First-principles data

Q: What does PBEsol on HSE06 geometries give for S on P's site next to a vacancy of In in zinc-blende InP in F-43m (charge 0, spin 1, about Cs symmetry, nucleus: P with 4 In at 2.56 to 2.57 Å, 4.07 Å from the atom with the most spin, mean of 2 alike) (remark: the ground state is unsure)?
A: The site spin magnetisation (Voronoi-cell integration) is 0.047 electrons.

Q: What does r2SCAN on HSE06 geometries give for a palladium substitutional on zinc (Pd_Zn) in ZnO (charge +2, spin 1, about C3v symmetry, nucleus: Pd with 5 O at 1.99 to 2.01 Å, part of the defect and with the most spin)?
A: The site spin magnetisation (Voronoi-cell integration) is 0.880 electrons.

Task: estimate the DFT-HSE06 result for the lutetium–copper complex (Lu_Hf–Cuᵢ) in monoclinic HfO₂ (charge -1, spin 1/2, about C1 symmetry, nucleus: Lu with 7 O at 2.20 to 2.31 Å and 1 Cu at 2.64 Å, part of the defect, 2.64 Å from the atom with the most spin) (remark: this charge is never the stable one).
Answer: site spin magnetisation (Voronoi-cell integration) 0.001 electrons and d-orbital spin population in the atom's PAW sphere 0.001 electrons

Q: What does r2SCAN on HSE06 geometries give for Si on Hf's site next to Si on Hf's site in HfZrO4 in Pc (polar orthorhombic phase, Hf and Zr in alternate (001) planes, charge -1, spin 1/2, about C1 symmetry, nucleus: Si with 4 O at 1.66 to 1.70 Å, part of the defect, 3.55 Å from the atom with the most spin) (remark: this charge is never the stable one)?
A: The site spin magnetisation (Voronoi-cell integration) is 0.001 electrons.

Q: What does DFT-HSE06 give for an interstitial vanadium atom in Ge (at the measured lattice, charge +2, spin 3/2, about Td symmetry, nucleus: Ge with 4 Ge at 2.45 to 2.52 Å and 1 V at 2.86 Å, 2.86 Å from the atom with the most spin, mean of 6 alike)?
A: The site spin magnetisation (Voronoi-cell integration) is 0.044 electrons and the p contribution to the site's PAW-sphere spin magnetisation is 0.019 electrons.

Task: estimate the DD-PBE0 on HSE06 geometries result for a ruthenium substitutional on silicon (Ru_Si) in 4H-SiC in P6₃mc (4H polytype, charge -1, spin 1/2, on the hexagonal site of Si, about Cs symmetry, nucleus: Si with 4 C at 1.85 to 1.90 Å, 3.09 Å from the atom with the most spin, mean of 2 alike).
Answer: site spin magnetisation (Voronoi-cell integration) 0.039 electrons

Task: estimate the PBEsol on HSE06 geometries result for the lanthanum–hydrogen complex (La_Hf–Hᵢ) in zircon-type HfSiO₄ (charge +2, spin 1, about C1 symmetry, nucleus: Hf with 8 O at 2.03 to 2.30 Å, 2.09 Å from the atom with the most spin) (remark: the defect's images may have set the spin's place).
Answer: site spin magnetisation (Voronoi-cell integration) -0.009 electrons

Task: estimate the r2SCAN on HSE06 geometries result for the molybdenum–fluorine complex (Mo_In–Fᵢ) in bixbyite In₂O₃ in Ia-3 (charge +1, spin 1/2, on the In site with 6 O at a mean 2.19 Å, about C1 symmetry, nucleus: Mo with 6 O at 1.85 to 2.18 Å and 1 F at 2.07 Å, part of the defect and with the most spin).
Answer: site spin magnetisation (Voronoi-cell integration) 0.813 electrons

Task: estimate the PBEsol on HSE06 geometries result for the antimony–selenium complex (Sb_Si–Se_Si) in Si (charge 0, spin 1/2, about C3v symmetry, nucleus: Si with 4 Si at 2.36 Å, 5.8 Å from the atom with the most spin, mean of 6 alike) (remark: probably depends on the cell's size).
Answer: site spin magnetisation (Voronoi-cell integration) 0.007 electrons

Task: estimate the r2SCAN on HSE06 geometries result for a technetium substitutional on tin (Tc_Sn) in cassiterite (SnO₂) (charge 0, spin 3/2, about D2h symmetry, nucleus: Tc with 6 O at 2.02 to 2.03 Å, part of the defect and with the most spin).
Answer: site spin magnetisation (Voronoi-cell integration) 2.383 electrons

Q: What does DFT-HSE06 give for Mg on Ga's site next to O on P's site in zinc-blende GaP in F-43m (charge -1, spin 1/2, about Cs symmetry, nucleus: Ga with 4 P at 2.35 to 2.36 Å, 3.87 Å from the atom with the most spin, mean of 2 alike)?
A: The site spin magnetisation (Voronoi-cell integration) is 0.028 electrons, the s contribution to the site's PAW-sphere spin magnetisation is 0.009 electrons, the p contribution to the site's PAW-sphere spin magnetisation is 0.012 electrons and the d-orbital spin population in the atom's PAW sphere is 0.005 electrons.

Task: estimate the DD-PBE0 on HSE06 geometries result for the gallium–sulfur complex (Ga_As–S_As) in GaAs (charge +1, spin 1, about Cs symmetry, nucleus: Ga with 3 As at 2.43 to 2.47 Å and 1 Ga at 2.52 Å, 2.52 Å from the atom with the most spin, mean of 2 alike) (remark: the ground state is unsure).
Answer: site spin magnetisation (Voronoi-cell integration) 0.168 electrons

Task: estimate the DD-PBE0 on HSE06 geometries result for an osmium substitutional on silicon (Os_Si) in β-Si₃N₄ in P6₃/m (charge +1, spin 1/2, about Cs symmetry, nucleus: Os with 4 N at 1.84 to 1.96 Å, part of the defect and with the most spin).
Answer: site spin magnetisation (Voronoi-cell integration) 0.572 electrons

Task: estimate the DFT-HSE06 result for the fluorine–niobium complex (F_O–Nb_Zr) in m-ZrO₂ (charge +1, spin 1/2, on the O site with 3 Zr at a mean 2.09 Å, about C1 symmetry, nucleus: Zr with 7 O at 2.05 to 2.26 Å, 3.4 Å from the atom with the most spin).
Answer: site spin magnetisation (Voronoi-cell integration) 0.003 electrons, s contribution to the site's PAW-sphere spin magnetisation 0.002 electrons and d-orbital spin population in the atom's PAW sphere 0.002 electrons

Task: estimate the PBEsol on HSE06 geometries result for the aluminum–nitrogen complex (Al_Y–N_O) in cubic Y₂O₃ in Ia-3 (charge 0, spin 1/2, on the Y site with 6 O at a mean 2.28 Å, about C1 symmetry, nucleus: Y with 5 O at 2.23 to 2.34 Å and 1 N at 2.46 Å, 2.46 Å from the atom with the most spin).
Answer: site spin magnetisation (Voronoi-cell integration) -0.004 electrons

Q: What does PBEsol on HSE06 geometries give for Li on Ga's site next to Ti on Ga's site in β-Ga2O3 in C2/m (charge 0, spin 1/2, on the Ga site with 4 O at a mean 1.84 Å and the Ga site with 6 O at a mean 2.00 Å, about C1 symmetry, nucleus: Ga with 6 O at 1.92 to 2.08 Å, 2.01 Å from the atom with the most spin)?
A: The site spin magnetisation (Voronoi-cell integration) is -0.005 electrons.